According to PBEsol ΔSCF on HSE06 geometries, an O atom (bonded to 4 Hf at 2.08 to 2.29 Å; 2.5 Å from the defect's centre; 2.5 Å into the monoclinic HfO2 from the interface) at an O vacancy (charge 0; 3.4 Å into the monoclinic HfO2 from the interface) in a stack of monoclinic HfO2(001) on amorphous SiO2 (remark: atoms' shifts narrowly missed their lab check; one small model of the interface) has an O 1s XPS chemical shift from the mean line inside the monoclinic HfO2 layer of the defect-free stack of 0.55 eV, an initial-state component of the O 1s CLS vs. the mean line in the interior of pristine m-HfO2 of 0.53 eV and a final-state relaxation contribution to the O 1s BE shift relative to the average for atoms inside pristine monoclinic HfO2 of 0.02 eV.
At the r2SCAN level, the Mn_Cu-F_i pair in CuAl2 in No. 140 (θ-phase, 96 lattice sites per supercell, pair distance 4.24 Å, sharing no host neighbours, F sitting next to 2 Al atoms) shows a relaxation volume change ΔV_rel on pairing of 2.3 Å³, a maximum displacement d_max of the host atoms of 0.51 angstrom, a nearest Mn–Cu separation of 2.41 angstrom, an off-center displacement of Mn of 0.02 angstrom and a nearest F–Al separation of 1.82 angstrom.
At the HSE06 level, the C_Si-Si_C associate in 4H-SiC (ground-state configuration in each charge state) (remark: not checked against measurements) shows a defect relaxation volume for q = 0 of 4.4 Å³, a rate of change of formation energy with (001) in-plane biaxial tensile strain at charge 0 of -113 meV/%, a strain derivative of the defect formation energy for uniaxial stress along [100] (tensile strain positive), charge state 0, minimum over defect orientations of -48 meV/% and a strain derivative of the defect formation energy for uniaxial stress along [100] (tensile strain positive), charge state 0, maximum over defect orientations of -39 meV/%.
At the HSE06 level, the Ga_Mg-V_Mg associate in MgO (ground-state configuration in each charge state) (remark: the supercell may bias an open shell's anisotropy; not checked against measurements) shows a minimum principal component of the elastic dipole tensor for q = 0 (positive = expansive) of -2.2 eV, a P_2 (q = 0), elastic dipole tensor eigenvalue with P_1 ≤ P_2 ≤ P_3 (positive for expansion) of 1.0 eV and a largest principal value of the elastic dipole tensor in charge state 0 (positive for lattice expansion) of 1.0 eV.
According to r2SCAN, interstitial hydrogen in amorphous indium antimony oxide (In:Sb = 5:1) (averaged across sites) (remark: a learned potential made the glass; not checked against measurements; some of its traps are shallow in r2SCAN, and may ionise in a larger cell) has an energy of a hydroxyl with two nearby trapped electrons relative to the hydride in charge state -1 of -1.13 eV.
At the r2SCAN level, the B_i-H_i defect pair in Ru in No. 194 (96-site supercell, B–H distance 2.33 Å, 3 shared host neighbors, B coordinated by 6 Ru and H by 6 Ru) (remark: not checked against measurements) shows an E_b (positive if bound) of -0.083 eV.
At the r2SCAN+rVV10 level, pyridine adsorbed on α-cristobalite SiO2(101) with 4.9 NH2 per nm² (undissociated, 0.61 molecules/nm²) (remark: the surface is metastable, as it has a lower form) shows a surface distortion energy of 0.02 eV, an energy cost of distorting the adsorbate from its free geometry to its adsorbed geometry of 0.00 eV, an E_int between the deformed adsorbate and surface of -0.56 eV and a non-local van der Waals contribution to the adsorption energy of -0.23 eV.
According to BEEF-vdW on rev-vdW-DF2 geometries, an ordered monolayer of the thiol C6HF5S (R-SH → RS* + ½ H2, R = pentafluorophenyl) on bare RuAl(110) (remark: this kind of calculation missed its lab check; r2SCAN+rVV10's magnetism here may be an artefact; at one density or more, a packing with broken molecules is lower, so the layer may not last) has a coverage Γ of lowest E per molecule (tested at 2.66, 3.19 and 3.99) of 2.66 molecules/nm².
At the transition-state theory with Eckart tunneling on ωB97M-V//ωB97X-D3(BJ) level, the gas-phase oxidative addition Rh[MeNC(Me)NMe](CO)2 + Si2H6 → Rh[MeNC(Me)NMe](SiH3)2(CO)2 (Me-amd: N,N'-dimethylacetamidinate) (remark: this method missed its lab check on rates; may be far slower at low pressure) shows a log10 of the high-pressure-limit rate constant (cm³ molecule⁻¹ s⁻¹) at 100 °C of -21.3, a log10 of the high-pressure-limit rate constant (cm³ molecule⁻¹ s⁻¹) at 200 °C of -20.0, a log10 of the high-pressure-limit rate constant (cm³ molecule⁻¹ s⁻¹) at 300 °C of -19.1 and a log10 of the high-pressure-limit rate constant (cm³ molecule⁻¹ s⁻¹) at 400 °C of -18.4.
At the PBEsol at r2SCAN's lattice level, Ba on Hf's site next to S on O's site in monoclinic HfO2 in P21/c (charge +2, at a 3-fold site of O, C1 symmetry) shows an average S–O bond length over 2 bonds to the defect S of 1.664 angstrom.
At the r2SCAN level, a Zn atom (bonded to 4 O; 3.17 Å from the defect) at an O vacancy holding two H (charge 0; as two H on metals; the missing O was bonded to 1 Ga and 3 Zn; nearest metals Ga at 1.8 Å, Zn at 2.1 Å, Zn at 2.2 Å, Zn at 3.1 Å and Zn at 3.2 Å) in non-crystalline Ga-Zn oxide of metal composition Ga:Zn = 1:2 (remark: such values missed their lab check; a learned potential made the glass; includes a lasting rearrangement of the glass) shows a C_Q (e²qQ/h) of ⁶⁷Zn of -20.4 MHz and a quadrupole asymmetry parameter η of 0.65.
At the HSE06 level, V_O near the SiO2/relaxed Si0.25Ge0.75(001) interface (interface 1, 0.3 Å into a-SiO2, site CN = 2 (Si), ε_F at VBM of Si0.25Ge0.75, μ set by the O2 molecule) (remark: one site in one model; not checked against measurements) shows a defect formation energy in charge state 0 of 4.60 eV.
At the HSE06 level, interstitial H near the interface of HfO2 on Si(001) (0.6 Å into the amorphous HfO2 from interface 2, the lower (001) face of Si against HfO2, bonded to 1 O at charge +1, bonded to 1 Si at charge -1) (remark: one site in one model; one charge is only metastable; this method missed its lab check; includes rebonding) shows a vertical trap level E_T − E_V(Si) for charge 0 → -1 of 0.37 eV, a reorganization energy in the final charge state, q = 0 → -1 of 0.45 eV and a ΔQ (0/-1) of 3.8 amu^½ Å.
At the r2SCAN level, an O atom (bonded to 1 In and 2 Ga; 3.47 Å from the defect) at two interstitial H from a split H2 (charge 0; as one H on metal and a hydroxyl; the metals nearest to either H are Zn at 1.7 Å, Zn at 1.7 Å, Zn at 2.3 Å, Ga at 2.4 Å and Ga at 2.6 Å) in underdense amorphous InGaZnO4 of density 5.53 g/cm³ (remark: such values missed their lab check; a learned potential made the glass) shows a C_Q(¹⁷O) of 5.15 MHz and a quadrupole asymmetry parameter η of 0.48.
According to PBEsol on r2SCAN geometries, one impact of a neutral 50 eV Ar atom on (0001) surface of β-Si3N4 bearing 6.0 NH2 and 6.0 NH per nm², with 6.0 NH2 per nm² replaced by Cl (incident along the surface normal, on a trajectory passing 0.08 Å from the H atom 0.7 Å above the top and 0.49 Å from the N atom 0.1 Å below the top, substrate at 0 K) (remark: not checked against measurements; a longer run might end differently; one trajectory, not a mean) has a net impact-induced energy change after slab relaxation, counting departed species at rest and taking the unimpacted slab plus free projectile as zero of 9.69 eV.
According to r2SCAN + Landauer transport, nitrogen at a Σ7 (321)[-111] symmetrical tilt grain boundary in face-centered cubic iridium (interstitial solute, N/A = 1.21 nm⁻²) (remark: this method missed its lab check on pure metals' clean boundaries; may not be converged) has an impurity-induced excess boundary resistance (resistance × area) of -0.031 fΩ m², a Sharvin-corrected specific resistance of 0.724 fΩ m², a mean reflection coefficient for electrons of 59.2 % and a Landauer conductance per unit cross-sectional area of 0.8172 ×10¹⁵ S/m².
At the r2SCAN level, an In atom (bonded to 5 O and 1 H; to 5 O without the defect; 2.06 Å from the defect) at interstitial H (charge -1; as H on metal; nearest metals In at 2.0 Å, In at 2.1 Å, In at 2.8 Å, In at 3.0 Å and Zn at 3.0 Å) in non-crystalline In-Zn oxide of metal composition In:Zn = 2:1 (remark: not checked against measurements; a learned potential made the glass; usually not the lowest form at this charge; includes a lasting rearrangement of the glass; without the cell's charged background, about 0.2 eV higher per unit of positive charge; with the core hole its sign may differ) shows an In 1s XPS binding energy shift (initial-state approximation) referenced to the mean of all In sites in the defect-free film of 0.45 eV and an initial-state In 1s core-level binding energy shift relative to the same atom in the defect-free structure of 0.35 eV.
According to HSE06 on r2SCAN geometries, an O atom (bonded to 2 In and 1 Zn; 2.85 Å from the defect) at an O vacancy (charge 0; the missing O was bonded to 3 In and 2 Zn; nearest metals Zn at 1.6 Å, In at 1.9 Å, In at 2.4 Å, Zn at 2.4 Å and In at 2.7 Å) in non-crystalline In-Zn oxide of metal composition In:Zn = 1:2 (remark: such values missed their lab check; a learned potential made the glass; includes a lasting rearrangement of the glass) has a C_Q(¹⁷O) of -3.60 MHz.
At the HSE06 level, the As_N defect in AlN (overall spin moment 2 μB when the defect charge is +2, 1 μB when it is +1) (remark: the spin is unsure; such values missed their lab check) shows an emission FWHM at 0 K for electron capture in charge state +2 of 0.50 eV.
At the DD-PBE0 on HSE06 geometries level, Cl on O's site next to a vacancy of O in monoclinic ZrO2 in P21/c (charge +2, spin 1/2, on the O site with 3 Zr at a mean 2.09 Å and the O site with 3 Zr at a mean 2.09 Å, about C1 symmetry, nucleus: Zr with 6 O at 2.03 to 2.28 Å, 3.48 Å from the atom with the most spin) (remark: hardly checked against measurements for such a metal; the orbital term is left out, and may be large; the isotropic part lacks core polarization) shows a ⁹¹Zr anisotropic hyperfine coupling constant b (A∥ = a + 2b) of -11.0 MHz.
At the r2SCAN level, Ga substituting for As near the interface of Al2O3 on In0.5Ga0.5As(110) (3.1 Å from interface 1 toward the In0.5Ga0.5As bulk, top (110) In0.5Ga0.5As/Al2O3 boundary, bonds to 2 Ga + 2 In) (remark: one site in one model; shallow levels aren't counted) shows a thermodynamically stable charge state for all Fermi levels in the In0.5Ga0.5As gap of 0.00 e.
According to r2SCAN+rVV10, hexafluoroacetylacetone (enol) adsorbed on hydroxylated β-Ga2O3(010), with 5.8 terminal OH and 5.8 bridging OH per nm² (coverage 0.73 per nm², intact) has a net atoms-in-molecules (Bader) charge on the adsorbate of -0.24 e and a ΔE_vac on adsorption of 0.27 eV.
At the rev-vdW-DF2 level, an ordered monolayer of the thiol C6H6S (R-SH → RS* + ½ H2, R = phenyl) on bare NiAl(110) (4.33 molecules per nm², 2 per cell) (remark: this kind of calculation missed its lab check; such changes were mostly too negative) shows an overlayer-induced change in work function ΔW of -1.55 eV.
According to PBEsol, F-doped Σ7 (321)[-111] symmetric tilt grain boundary in fcc Cu (one impurity atom per 0.96 nm²) (remark: only its sign in r2SCAN was checked against measurements) has a Rice-Wang strengthening energy per solute atom (positive = strengthening, negative = embrittling), solute left at its as-cleaved site of -1.76 eV.
According to optB86b-vdW on r2SCAN geometries, In diffusing by the vacancy mechanism in TiSi in No. 62 (on the Si site, paired with a V_Si, axes b < c < a) (remark: not checked against measurements; activation energies built on it missed their lab check) has a migration energy along [100] of 3.13 eV, an upper bound on the barrier to 3D long-range migration, E_m of 3.41 eV and a maximum saddle-point energy of the dopant-moving jumps, with the lowest dopant–vacancy pair as zero of 2.61 eV.
At the r2SCAN level, an In atom (bonded to 7 O; to 6 O without the defect; 2.58 Å from the defect) at interstitial H (charge +1; as a hydroxyl; nearest metals Zn at 2.3 Å, Ga at 2.4 Å, In at 2.6 Å, Ga at 3.0 Å and In at 3.0 Å) in amorphous In-Ga-Zn-O (In:Ga:Zn = 3:2:1) (remark: such values missed their lab check, which had only other elements; a learned potential made the glass; the sign means little, as η is near 1) shows a ¹¹⁵In C_Q of -69 MHz and a quadrupole asymmetry parameter η of 0.91.
At the r2SCAN level, an additional boron atom in the amorphous Ru46W28N26 matrix (starting positions at the largest voids, after relaxation, mean over sites) (remark: a learned potential made the glass) shows a Q_B(B) at the TS of the lowest-E_a hop of 0.74 e, a Bader volume of B at the saddle point of the lowest-barrier hop of 6.1 Å³, a magnetic moment on B at the transition state for the lowest-energy-barrier hop of 0 μ_B and a distance between B and the closest neighboring atom at the saddle point of the lowest-barrier jump of 1.61 angstrom.
At the r2SCAN level, N,F-codoped monoclinic HfO2 (P21/c) with N on 3.12% and F on 3.12% of anion sites (Hf32O60N2F2 supercell, zero stress) (remark: not checked against measurements) shows an energy difference from the polar Pca2_1 phase, E − E(Pca2_1) of -68.6 meV per formula unit.
According to rev-vdW-DF2, the reaction Rh(cod)(Cp)* → Rh(cod)* + (Cp)* on Rh(211) precovered with 7.9 O per nm² (1.78 nm² cell, cod: 1,5-cyclooctadiene) (remark: this method missed its lab check on clean surfaces' barriers; the surface itself rearranges; the layer rearranges into a higher form than its reference, and a lower one may exist; an adsorbate's ring lies on the surface, and has nearly left its metal; the top lies below the separated reactants or products) has a barrier height from the adsorbed reactant to the transition state of -0.03 eV.
According to rev-vdW-DF2, an ordered monolayer of the carboxylic acid C3H6O2 (R-COOH → RCOO* + ½ H2, R = ethyl) on bare Ag(111) (3.97 molecules per nm², 2 per cell) has a mean molecule–substrate bond count of 3 per molecule and an average distance from the adsorbate's O to the surface Ag atoms it is bonded to of 2.36 angstrom.
At the ωB97M(2) with measured sublimation enthalpies level, the reaction W(C6H6)2(g) + 15/2 O2(g) → W(s) + C6H6(g) + 6 CO2(g) + 3 H2O(g) (remark: the same calculation in ωB97M-V missed its lab check) shows a ΔH_r at 298 K of -33.98 eV.
At the HSE06 on r2SCAN geometries level, an O atom (bonded to 4 Ga; 2.79 Å from the defect) at an O vacancy (charge 0; the missing O was bonded to 3 Ga; nearest metals Ga at 1.5 Å, Ga at 1.5 Å, Ga at 2.4 Å, Ga at 2.9 Å and Ga at 3.3 Å) in non-crystalline Ga-Zn oxide of metal composition Ga:Zn = 5:1 (remark: such values missed their lab check; a learned potential made the glass) shows a C_Q(¹⁷O) of -2.46 MHz.